First-principles data

[DFT-PBE] Hg₂Nb₂O₇ pyrochlore, biaxially strained by +1% in the (001) plane (remark: doubtful: it includes the strain energy of another functional's geometry): strain energy per atom = -3.428 meV atom⁻¹
[DFT-PBEsol] Mg2CdZnO4 [Pm], +1% biaxial strain in the (001) plane: strain energy per atom = 1.097 meV atom⁻¹, mean in-plane normal stress in the tension-positive convention = 1.505 GPa
[PET-OMat-S (machine-learned potential)] ordered Ge₀.₁₂₅Si₀.₈₇₅ [R3, rhombohedral], biaxially strained by +2.4% in the (0001) plane: V/N = 19.4 Å³ per atom
[PBEsol+D3] Al₂CS [P3m1, trigonal], ε_biax = -2.4% in the (11-20) plane, all other strains zero (remark: doubtful): hole effective mass mh* harmonically averaged over directions = 0.544 m_0
[DFT-PBE] K₂GeBr₆ [P2₁/c, monoclinic]: energy difference ΔE with respect to the P4/mnc phase = -3.23 meV atom⁻¹
[r²SCAN+D3(BJ)] In3AlP4 [Cm]: effective mass of electrons = 0.12 m_0
[PET-OMat-S (machine-learned potential)] Mn₆GaSn [P-6m2, hexagonal] (remark: not the ground state; without LO-TO splitting): highest Γ-point phonon frequency = 282 cm⁻¹
[DFT-PBEsol] Ge₉C [R3m, rhombohedral]: formation energy = 0.28 eV per atom
[DFT (LDA)] TiTaS₂Te₂, two-dimensional structure, +2% in-plane biaxial strain: DOS within ~0.2 eV of EF = 0.603 states/eV per atom, strain energy per atom = 7.144 meV atom⁻¹, mean normal membrane stress (tension positive) = 1.672 N/m
[GW (G₀W₀@PBEsol)] wurtzite MgTe, uniaxially strained by +0.8% along [0001]: calculated minimum direct band gap = 3.481 eV; vs observed: unstrained MgTe (β, wurtzite, P63mc): band gap 3.49 eV (direct)
[MACE-MPA-0 (machine-learned potential)] InSnO₃Br [Pmmm, orthorhombic]: V/N = 16.6 Å³ per atom
[PET-OMat-S (machine-learned potential)] ordered Cd₀.₅Hg₀.₅S₀.₅Te₀.₅ [P2, monoclinic]: lowest optical phonon frequency at Γ (imaginary shown as negative) = 16.63 cm⁻¹
[DFT-r2SCAN] Ta₃W₂N₅ [Amm2, orthorhombic], in the Ta₃Nb₂N₅ lattice: DOS within ~0.2 eV of EF = 0.361 states/eV per atom
[PET-OMat-S (machine-learned potential)] CoPdGe₂ [P2₁, monoclinic] (remark: without LO-TO splitting): highest Γ-point phonon frequency = 241 cm⁻¹
[SevenNet-0 (machine-learned potential)] Fe2Co3Pt3 [P-4m2]: bulk elastic modulus = 188 GPa
[DFT-PBEsol] ordered ReS₁.₅Se₀.₅, two-dimensional structure: ⟨dNN⟩ = 2.403 Å, thickness between the outermost atoms = 3.411 Å, unit-cell parameter a = 3.028 Å, lattice parameter b = 5.707 Å, average distance from the Re site to its 6 nearest neighbors = 2.433 Å
[MS2] AlNbO₄ [P-4m2, tetragonal], at 10 GPa (remark: doubtful): effective mass of electrons = 0.72 m_0
[PET-MAD-S 1.6 (machine-learned potential)] Pb₃Sn₂Se₅ [C2/m, monoclinic]: V/N = 28.8 Å³ per atom
[DFT-r2SCAN] PbSrSn₂O₆ [P-6m2, hexagonal]: V/N = 15.2 Å³ per atom
[DFT-PBEsol] ordered W₀.₅Mo₀.₅P₁.₅Sb₀.₅ [Cm, monoclinic], in the WMoP₃As lattice: DOS within ~0.2 eV of EF = 0.176 states/eV per atom
[DFT-PBE] Sr₂ZrSnO₆ [C2/m, monoclinic], biaxially strained by +0.75% in the (001) plane: strain energy per atom = 1.117 meV atom⁻¹, mean in-plane normal stress in the tension-positive convention = 1.920 GPa
[DFT-PBE] TaWS₃Se, two-dimensional structure: DOS within ~0.2 eV of EF = 0.487 states/eV per atom
[PET-OMat-S (machine-learned potential)] CrOsO6 [P4/mbm], +0.5% biaxial strain in the (001) plane: V/N = 13.0 Å³ per atom
[PBE+D3(BJ)] TaMo₃S₄Se₄ [P3m1, trigonal]: ρ_calc = 6.697 g/cc, ⟨dNN⟩ = 2.470 Å, unit-cell parameter a = 3.250 Å, length of lattice vector c = 24.74 Å, average distance from the Mo site to its 6 nearest neighbors = 2.472 Å